compound, symmetry, functional, calculated density [g/cc], formation energy with respect to competing phases [meV/atom], cohesive energy E_c [eV/atom]
Mg2(CH2O2N)(BO3), P21, r²SCAN+rVV10, 1.80, 78, 5.37